DFT results

## CsAuSiH6 in P1
r2SCAN + SOC results
VB spin splitting: 36 meV
CB spin splitting: 70 meV

## Cr2 Hg1 O7 in P3_2
r2SCAN + SOC results
VB spin splitting: 0.00 meV
valence-band spin-splitting coefficient α: 0.06 eV Å
CB spin splitting: 4 meV

## CH7N5O3 in P-1
r2SCAN + SOC results
VB spin splitting: 0.00 meV
valence-band spin-splitting coefficient α: 0.00 eV Å
CB spin splitting: 0.00 meV
spin-splitting coefficient αCB: 0.00 eV Å

## Pb2P2Se6 in P21/c
r2SCAN + SOC results
VB spin splitting: 0.00 meV
valence-band spin-splitting coefficient α: 0.00 eV Å
CB spin splitting: 0.00 meV
spin-splitting coefficient αCB: 0.00 eV Å

## Ti2GeO6 in Ibam
r2SCAN + SOC results
VB spin splitting: 0.00 meV
valence-band spin-splitting coefficient α: 0.00 eV Å
CB spin splitting: 0.00 meV
spin-splitting coefficient αCB: 0.00 eV Å

## K3CeSc3Se8 in R-3m
r2SCAN + SOC results
VB spin splitting: 0.00 meV
valence-band spin-splitting coefficient α: 0.00 eV Å
CB spin splitting: 0.00 meV
spin-splitting coefficient αCB: 0.00 eV Å

## ordered Mg0.25Hg0.75Cl2 in R-3m
r2SCAN + SOC results
VB spin splitting: 0.00 meV
valence-band spin-splitting coefficient α: 0.00 eV Å
CB spin splitting: 0.00 meV
spin-splitting coefficient αCB: 0.00 eV Å

## K1 S2 Sc1 in P6_3/mmc
r2SCAN + SOC results
VB spin splitting: 0.00 meV
valence-band spin-splitting coefficient α: 0.00 eV Å
CB spin splitting: 0.00 meV
spin-splitting coefficient αCB: 0.00 eV Å

## C3H8AgN5O2 in P21
r2SCAN + SOC results
VB spin splitting: 0.00 meV
CB spin splitting: 1 meV

## ordered InBr0.6Cl0.4 in C2/m
r2SCAN + SOC results
VB spin splitting: 0.00 meV
valence-band spin-splitting coefficient α: 0.00 eV Å
CB spin splitting: 0.00 meV
spin-splitting coefficient αCB: 0.00 eV Å

## Mg6NiO8 in Fm-3m
r2SCAN + SOC results
VB spin splitting: 0.00 meV
valence-band spin-splitting coefficient α: 0.00 eV Å
CB spin splitting: 0.00 meV
spin-splitting coefficient αCB: 0.00 eV Å

## KH2F3 in C2/c
r2SCAN + SOC results
VB spin splitting: 0.00 meV
valence-band spin-splitting coefficient α: 0.00 eV Å
CB spin splitting: 0.00 meV
spin-splitting coefficient αCB: 0.00 eV Å